Ti4NiPt3Ge4 (space group P-43m) / GGA-PBEsol / calculated density: 9.372 g/cm3 / mean nearest-neighbor separation: 2.481 Å / cell parameter a: 5.843 Å / average distance from Pt to its 8 nearest neighbors: 2.556 Å / average distance from Ni to its 8 nearest neighbors: 2.456 Å